WC run on Al₆CuIr (P6̄m2) (remark: doubtful: it includes the strain energy of another functional's geometry) finished: formation energy = -0.29 eV per atom
vdW-DF-cx run on InAgTe₂ (R3m) finished: formation energy = -0.08 eV per atom [measured: InAgTe2 (I-42d): formation enthalpy -123 kJ/mol]
PBEsol run on WTiO₅ (Amm2) finished: formation energy = -2.47 eV per atom
MACE-MPA-0 (machine-learned potential) run on NiPt₃GeSi₃ (Pm) finished: formation energy = -0.58 eV per atom
PBEsol run on ReSSe (P3m1) (remark: doubtful: it includes the strain energy of another functional's geometry) finished: formation energy = -0.24 eV per atom
r2SCAN run on CoW₇ (Cmmm) finished: formation energy = 0.11 eV per atom
r2SCAN+rVV10 run on ZnSiN₂ (P6̄m2) finished: formation energy = 0.29 eV per atom
PBE run on Ti₂LaKO₆ (Fm3̄m) (remark: doubtful) finished: formation energy = -3.01 eV per atom
PBE+U run on In₂Ni₉Gd (P4/mbm) finished: formation energy = -0.21 eV per atom
r2SCAN run on NbTaTi2Si4 (Pmm2) finished: formation energy = -0.41 eV per atom
PET-OMat-S (machine-learned potential) run on AlAgPtCo (F4̄3m) finished: formation energy = -0.19 eV per atom
PET-OMat-S (machine-learned potential) run on MoNbN₂ (P6̄m2) finished: formation energy = -0.70 eV per atom
PBEsol run on AuAg₃SrSb₂ (R3m) finished: formation energy = -0.30 eV per atom
PBEsol run on Ga₆PAs₂Sb₃ (P3m1) finished: formation energy = -0.18 eV per atom
rSCAN run on antiperovskite AlTi₃C finished: formation energy = -0.69 eV per atom
PET-OMat-S (machine-learned potential) run on GaLiSSe (P3m1) (remark: doubtful: it includes the strain energy of another functional's geometry) finished: formation energy = -0.63 eV per atom
LDA run on rutile HfO2 (P42/mnm) (remark: doubtful: it includes the strain energy of another functional's geometry) finished: formation energy = -3.82 eV per atom [measured: HfO2 (phase not stated): formation enthalpy -271 kcal/mol (298 K)]
PET-OMat-S (machine-learned potential) run on Ge3Sn (P-4m2) finished: formation energy = 0.04 eV per atom
LDA run on ordered PbSn₀.₅Ge₀.₅ (P4̄m2) finished: formation energy = 0.24 eV per atom
PBEsol run on Ag₄Pt₄CoFe₃ (Pmm2) (remark: doubtful: it includes the strain energy of another functional's geometry) finished: formation energy = 0.12 eV per atom
PBE run on PbNi₂Er (Pnma) finished: formation energy = -0.21 eV per atom
LDA run on CoTi₃Si₈ (Pm3̄m) (remark: doubtful: it includes the strain energy of another functional's geometry) finished: formation energy = -0.20 eV per atom
PBEsol run on PbAl₂BaO₆ (P4/mmm) (remark: doubtful: it includes the strain energy of another functional's geometry) finished: formation energy = -2.27 eV per atom
r2SCAN run on ordered MgSe₀.₇₅Te₀.₂₅ (P3m1) (remark: doubtful: it includes the strain energy of another functional's geometry) finished: formation energy = -1.35 eV per atom